Calculated properties

[PW6B95-D3(BJ)//ωB97X-D3(BJ)] reaction of Ti(OH)3F with H2O to form Ti(OH)4 and HF in the gas phase (remark: the same calculation in ωB97M-V missed its lab check on activation energies; the saddle lies below the separated products): activation enthalpy at 298 K relative to the separated reactants on the singlet surface = 33.5 kJ/mol
[PBE0-D3(BJ)//ωB97X-D3(BJ)] vapor-phase protolysis RhCp(CO)2 + CH3SH → Rh(CH3S)(CO)2 + C5H6 (remark: the same calculation in ωB97M-V missed its lab check on activation energies; the saddle lies below the separated products; part of the path wasn't followed, so the barrier may be higher): activation enthalpy at 298 K relative to the separated reactants on the singlet surface = 48.0 kJ/mol
[ωB97M-V//ωB97X-D3(BJ)] the gas-phase protolysis Sn(CH3)3(OH) + H2O → Sn(CH3)2(OH)2 + CH4 (remark: this method missed its lab check on activation energies): activation enthalpy at 298 K relative to the separated reactants on the singlet surface = 123.1 kJ/mol
[r2SCAN-D4//ωB97X-D3(BJ)] the gas-phase reaction Mo(N(CH3)2)4 + cyclo[NHSiH2NHSiH2] → Mo(cyclo[NSiH2NHSiH2])(N(CH3)2)3 + HN(CH3)2, second reactant: a molecular model of a silazane ring of two Si; surface modeled: silicon nitride (remark: not checked against measurements; a structure keeps a stray imaginary mode): activation enthalpy at 298 K relative to the separated reactants on the singlet surface = 41.7 kJ/mol
[ωB97M-V//ωB97X-D3(BJ)] gas-phase ligand exchange Ti(CH3)2Cp2 + Zn(C2H5)2 → Ti(C2H5)(CH3)Cp2 + Zn(C2H5)(CH3) (remark: not checked against measurements): activation enthalpy at 298 K relative to the separated reactants on the singlet surface = 92.5 kJ/mol
[ωB97M-V//ωB97X-D3(BJ)] the gas-phase abstraction W(CH3)6 + CH3 → W(CH2)(CH3)5 + CH4 (remark: this method missed its lab check on activation energies): 298 K activation enthalpy for the doublet channel measured from the separated-reactant asymptote = 34.0 kJ/mol
[CCSD(T)//ωB97X-D3(BJ)] the gas-phase protolysis BBr(OH)2 + H2O → B(OH)3 + HBr (remark: the same calculation in ωB97M-V missed its lab check on activation energies; its basis overbinds saddles with such heavy atoms, so the barrier is probably too low): activation enthalpy at 298 K relative to the separated reactants on the singlet surface = 37.3 kJ/mol
[PBE0-D3(BJ)//ωB97X-D3(BJ)] Ga(C2H5)3 + GeH4 → GaH(C2H5)2 + GeH3CH2CH3 (gas-phase ligand exchange) (remark: not checked against measurements): activation enthalpy at 298 K relative to the separated reactants on the singlet surface = 111.8 kJ/mol
[r2SCAN-D4//ωB97X-D3(BJ)] reaction of SiF2(OH)2 with H2O to form SiF(OH)3 and HF in the gas phase (remark: the same calculation in ωB97M-V missed its lab check on activation energies): activation enthalpy at 298 K relative to the separated reactants on the singlet surface = 74.7 kJ/mol
[ωB97M-V//ωB97X-D3(BJ)] gas-phase abstraction Ru(cymene)(chd) + OH → Ru(cyclo[CH2CHCHCHCHCH])(cymene) + H2O, chd: 1,3-cyclohexadiene, cymene: p-cymene (remark: this method missed its lab check on activation energies): 298 K activation enthalpy for the doublet channel measured from the separated-reactant asymptote = -10.6 kJ/mol
[ωB97M-V//ωB97X-D3(BJ)] the gas-phase protolysis TaH2F3 + H2 → TaH3F2 + HF (remark: this method missed its lab check on activation energies; the saddle lies below the separated products): activation enthalpy at 298 K relative to the separated reactants on the singlet surface = 136.8 kJ/mol
[CCSD(T)//ωB97X-D3(BJ)] reaction of BBr3 with PH3 to form BBr2PH2 and HBr in the gas phase (remark: the same calculation in ωB97M-V missed its lab check on activation energies; its basis overbinds saddles with such heavy atoms, so the barrier is probably too low): activation enthalpy at 298 K relative to the separated reactants on the singlet surface = 111.6 kJ/mol
[PW6B95-D3(BJ)//ωB97X-D3(BJ)] reaction of AlH2(CH3) with H2 to form AlH3 and CH4 in the gas phase (remark: the same calculation in ωB97M-V missed its lab check on activation energies): activation enthalpy at 298 K relative to the separated reactants on the singlet surface = 104.2 kJ/mol
[PBE0-D3(BJ)//ωB97X-D3(BJ)] homogeneous gas-phase silylation step ReCl5 + SiHCl3 → Re(SiCl3)Cl4 + HCl (remark: not checked against measurements; strong spin-orbit coupling is left out): enthalpy of activation at 298 K (triplet pathway, from separated reactants) = 105.0 kJ/mol
[PW6B95-D3(BJ)//ωB97X-D3(BJ)] homogeneous gas-phase silylation step GeH4 + SiHCl3 → GeH3SiCl3 + H2 (remark: not checked against measurements): activation enthalpy at 298 K relative to the separated reactants on the singlet surface = 264.0 kJ/mol
[CCSD(T)//ωB97X-D3(BJ)] reaction of HfCl4 with PH3 to form Hf(PH2)Cl3 and HCl in the gas phase (remark: the same calculation in ωB97M-V missed its lab check on activation energies; its basis overbinds saddles with such heavy atoms, so the barrier is probably too low): activation enthalpy at 298 K relative to the separated reactants on the singlet surface = 149.9 kJ/mol